Simulation summary

| compound | space group | system | theory | remark | result |
|---|---|---|---|---|---|
| C40 VGe₂ | P6₄22 | - | PBEsol | - | formation enthalpy -0.28 eV atom⁻¹ |
| (110) Ca₃SnSe₄ surface | P4/mmm | 5.9 Å film | PET-OMAD-S (machine-learned potential) | - | surface energy σ 0.34 J/m^2 |
| TiRh₅Ga₄ | P4/mmm | - | r2SCAN+D3(BJ)-ATM | - | mean atomic volume 13.7 A^3/atom |
| Ti3MoC3N | R3m | (11-20) surface, 6.0 Å film | HSE06 | doubtful: it includes the strain energy of another functional's geometry | surface energy σ 3.28 J/m^2 |